DFT results

amorphous indium gallium oxide with an atomic In:Ga ratio of 2:1, Ga atom (neighbours O at 1.83, 1.86, 2.08 and 2.11 Å; H at 1.54 Å; nearest metal In at 3.20 Å; 1.54 Å from the defect) at an O vacancy holding two H (charge 0; as two H on metals; the missing O was bonded to 1 In and 2 Ga; nearest metals Ga at 1.9 Å, Ga at 2.0 Å, In at 2.5 Å, In at 3.1 Å and In at 3.3 Å)
functional: r2SCAN ΔSCF
remark: not checked against measurements; a learned potential made the glass
core-level Ga 2p binding-energy shift (relative to its element's mean in the defect-free film): -0.36 eV

monoclinic gallium sesquioxide, (S_O + Be_Ga) complex, charge -1, on the Ga site with 4 O at 1.84 to 1.87 Å and the O site with 3 Ga at 1.84 to 1.94 Å, atom: Ga with 5 O at 1.94 to 2.11 Å and 1 S at 2.26 Å, 2.3 Å from the defect
functional: r2SCAN ΔSCF
remark: such values missed their lab check, which had only other elements
core-level Ga 2p binding-energy shift (relative to the same site in the perfect crystal): -0.46 eV
core-level Ga 2p binding-energy shift (relative to the mean over Ga's sites in the perfect crystal): -0.51 eV
initial-state part of the Ga 2p shift (relative to the same site in the perfect crystal): -0.23 eV
final-state (screening) part of the Ga 2p shift (relative to the same site in the perfect crystal): -0.23 eV

amorphous In-Ga oxide (In:Ga = 1:2), Ga atom (neighbours O at 1.83, 1.98, 2.10 and 2.21 Å; H at 1.56 Å; nearest metal Ga at 2.95 Å; 1.56 Å from the defect) at an O vacancy holding two H (charge 0; as two H on metals; the missing O was bonded to 3 Ga; nearest metals Ga at 1.9 Å, Ga at 2.3 Å, Ga at 2.4 Å, Ga at 2.9 Å and Ga at 3.0 Å)
functional: r2SCAN ΔSCF
remark: not checked against measurements; a learned potential made the glass
core-level Ga 2p binding-energy shift (relative to its element's mean in the defect-free film): -0.21 eV

Al0.25Ga0.75N grown pseudomorphically on GaN(0001), Ga atom (bonded to 1 H at 1.84 Å and 4 N at 1.97 to 2.04 Å; bonded to the added H; 4.2 Å into the Al0.25Ga0.75N from the interface at the Ga face (0001) of GaN) at interstitial H (charge -1; 4.8 Å into the Al0.25Ga0.75N from the interface at the Ga face (0001) of GaN) in a stack
functional: PBEsol ΔSCF on HSE06 geometries
remark: atoms' shifts narrowly missed their lab check; one small model of the interface; the alloy is an ordered stand-in
core-level Ga 2p binding-energy shift (relative to the same atom without the defect): -0.67 eV
initial-state part of the Ga 2p shift (relative to the same atom without the defect): -0.66 eV
final-state (screening) part of the Ga 2p shift (relative to the same atom without the defect): -0.01 eV

gallium monoarsenide, Cd_Ga, charge -1, atom: Ga with 4 As at 2.41 to 2.47 Å, 4.0 Å from the defect
functional: r2SCAN ΔSCF
remark: such values missed their lab check, which had only other elements; one k-point can split like atoms by about 0.3 eV
core-level Ga 2p binding-energy shift (relative to the perfect crystal): -0.28 eV
initial-state part of the Ga 2p shift (relative to the perfect crystal): -0.28 eV
final-state (screening) part of the Ga 2p shift (relative to the perfect crystal): 0.00 eV

a-In–Ga–Zn–O with cation ratio In:Ga:Zn = 1:3:6, Ga atom (with a share of the trapped electrons; neighbours O at 1.88, 1.91 and 1.92 Å; nearest metal Zn at 2.56 Å; 1.56 Å from the defect) at an O vacancy (charge 0; the missing O was bonded to 1 Ga and 3 Zn; nearest metals Zn at 1.4 Å, Ga at 1.6 Å, Zn at 2.4 Å, Zn at 2.6 Å and Zn at 3.3 Å)
functional: LAK ΔSCF on r2SCAN geometries
remark: not checked against measurements; a learned potential made the glass; includes a lasting rearrangement of the glass
core-level Ga 2p binding-energy shift (relative to its element's mean in the defect-free film): -0.78 eV

a-In–Ga–Zn–O with cation ratio In:Ga:Zn = 1:2:1, nearest metal to an H on metal at an O vacancy holding one H (charge +1)
functional: LAK ΔSCF on r2SCAN geometries
remark: not checked against measurements; a learned potential made the glass; without the cell's charged background, about 0.2 eV higher per unit of positive charge; some sites include a lasting rearrangement of the glass
core-level Ga 2p binding-energy shift (relative to its element's mean in the defect-free film, mean over 18 sites where that is Ga): 0.07 eV
core-level Ga 2p binding-energy shift (relative to its element's mean in the defect-free film, lowest of 18 sites where that is Ga): -0.30 eV
core-level Ga 2p binding-energy shift (relative to its element's mean in the defect-free film, highest of 18 sites where that is Ga): 0.43 eV
core-level Ga 2p binding-energy shift (relative to its element's mean in the defect-free film, mean over the 15 sites where it's bonded to 3 O and 1 H): 0.07 eV
core-level Ga 2p binding-energy shift (relative to its element's mean in the defect-free film, mean over the 3 sites where it's bonded to 4 O and 1 H): 0.04 eV
core-level Zn 2p binding-energy shift (relative to its element's mean in the defect-free film, mean over 4 sites where that is Zn): 0.15 eV

a-In–Ga–Zn–O with cation ratio In:Ga:Zn = 3:2:1, Ga atom (with a share of the trapped electrons; neighbours O at 1.85, 1.89 and 2.02 Å; nearest metal In at 2.63 Å; 1.53 Å from the defect) at an O vacancy (charge 0; the missing O was bonded to 1 In and 2 Ga; nearest metals Ga at 1.5 Å, In at 1.9 Å, Ga at 2.2 Å, Ga at 3.4 Å and Ga at 3.5 Å)
functional: r2SCAN ΔSCF
remark: not checked against measurements; a learned potential made the glass
core-level Ga 2p binding-energy shift (relative to its element's mean in the defect-free film): -0.59 eV

Si3N4/GaN (polar faces), Ga atom (bonded to 1 H at 1.80 Å and 4 N at 1.98 to 2.03 Å; bonded to the added H; 4.0 Å into the GaN from the interface at the N face (000-1) of GaN) at interstitial H (charge -1; 4.7 Å into the GaN from the interface at the N face (000-1) of GaN) in a stack
functional: r2SCAN ΔSCF on HSE06 geometries
remark: atoms' shifts narrowly missed their lab check; one small model of the interface
core-level Ga 2p binding-energy shift (relative to the mean line inside the GaN without the defect): -0.61 eV

a-Al2O3 on a-InGaZnO4, Ga atom (bonded to 4 O at 1.79 to 1.88 Å; 3.1 Å from the defect's centre; 0.3 Å into the amorphous InGaZnO4 from the interface) at an O vacancy with added H (charge +3; 2.1 Å into the amorphous InGaZnO4 from the interface) in a stack
functional: r2SCAN ΔSCF on HSE06 geometries
remark: atoms' shifts narrowly missed their lab check; one small model of the interface; includes a wider rearrangement of the stack; an unsure alignment; atoms move off their sites; the passivant doesn't stay bonded at the defect
core-level Ga 2p binding-energy shift (relative to the mean line inside the amorphous InGaZnO4 without the defect): 0.45 eV

amorphous In-Ga-Zn oxide (In:Ga:Zn = 1:4:1), Ga atom (with a share of the trapped electrons; neighbours O at 1.88, 1.89 and 2.01 Å; nearest metal Ga at 2.43 Å; 1.48 Å from the defect) at an O vacancy (charge 0; the missing O was bonded to 3 Ga; nearest metals Ga at 1.5 Å, Ga at 1.6 Å, Ga at 2.6 Å, Ga at 3.5 Å and Zn at 3.5 Å)
functional: LAK ΔSCF on r2SCAN geometries
remark: not checked against measurements; a learned potential made the glass
core-level Ga 2p binding-energy shift (relative to its element's mean in the defect-free film): -0.43 eV

amorphous indium gallium oxide with an atomic In:Ga ratio of 1:1, Ga atom (with a share of the trapped electrons; neighbours O at 1.88, 1.93, 2.01 and 2.31 Å; nearest metal Ga at 2.45 Å; 2.81 Å from the defect) at an O vacancy holding one H (charge -1; as H on metal; the missing O was bonded to 2 In and 2 Ga; nearest metals Ga at 2.3 Å, In at 2.3 Å, Ga at 2.5 Å, In at 2.7 Å and Ga at 2.8 Å)
functional: r2SCAN ΔSCF
remark: not checked against measurements; a learned potential made the glass; it may ionize in a larger cell; metals trap two of the electrons, and in HSE06 such forms are almost never as stable as charge +1; without the cell's charged background, about 0.2 eV higher per unit of positive charge
core-level Ga 2p binding-energy shift (relative to its element's mean in the defect-free film): -1.23 eV

SiO2 on the polar faces of GaN, Ga atom (bonded to 1 F at 1.77 Å and 3 N at 1.93 to 1.96 Å; bonded to the added F; 0.8 Å into the GaN from the interface at the Ga face (0001) of GaN) at an O vacancy with added 2 F (charge 0; 0.9 Å into the amorphous SiO2 from the interface at the Ga face (0001) of GaN) in a stack
functional: r2SCAN ΔSCF on HSE06 geometries
remark: atoms' shifts narrowly missed their lab check; one small model of the interface
core-level Ga 2p binding-energy shift (relative to the same atom without the defect): -0.71 eV

amorphous In-Ga oxide (In:Ga = 3:1), Ga atom (neighbours O at 1.83, 1.83, 1.84 and 1.87 Å; nearest metal Ga at 3.14 Å), defect-free, quenched sample 6
functional: r2SCAN ΔSCF
remark: not checked against measurements; a learned potential made the glass
core-level Ga 2p binding-energy shift (relative to its element's mean in the defect-free film): -0.10 eV

low-density non-crystalline InGaZnO4 (mass density 5.24 g/cm³), Ga atom (neighbours O at 1.80, 1.84, 1.85 and 1.91 Å; nearest metal In at 3.11 Å; 3.76 Å from the defect) at interstitial H (charge +1; as a hydroxyl; nearest metals Ga at 2.4 Å, Ga at 2.6 Å, In at 2.8 Å, In at 3.1 Å and Zn at 3.3 Å)
functional: r2SCAN ΔSCF
remark: not checked against measurements; a learned potential made the glass; includes a lasting rearrangement of the glass; without the cell's charged background, about 0.2 eV higher per unit of positive charge
core-level Ga 2p binding-energy shift (relative to its element's mean in the defect-free film): 0.32 eV

amorphous gallium zinc oxide with an atomic Ga:Zn ratio of 2:1, Ga atom (with a share of the trapped electrons; neighbours O at 1.90, 1.92 and 1.97 Å; nearest metal Ga at 2.52 Å; 4.04 Å from the defect) at interstitial H (charge -1; as a hydroxyl; nearest metals Zn at 2.3 Å, Ga at 2.5 Å, Ga at 3.1 Å, Zn at 3.4 Å and Ga at 3.4 Å)
functional: LAK ΔSCF on r2SCAN geometries
remark: not checked against measurements; a learned potential made the glass; metals trap two of the electrons; without the cell's charged background, about 0.2 eV higher per unit of positive charge
core-level Ga 2p binding-energy shift (relative to its element's mean in the defect-free film): -0.47 eV

zinc-blende GaP (F-43m), vacancy of P, charge -3, atom: Ga with 3 P at 2.42 to 2.57 Å and 2 Ga at 2.84 Å, 1.8 Å from the defect
functional: r2SCAN ΔSCF
remark: such values missed their lab check, which had only other elements; metastable, as the same atoms form a lower defect; one k-point can split like atoms by about 0.3 eV
core-level Ga 2p binding-energy shift (relative to the perfect crystal): -1.67 eV
initial-state part of the Ga 2p shift (relative to the perfect crystal): -1.49 eV
final-state (screening) part of the Ga 2p shift (relative to the perfect crystal): -0.18 eV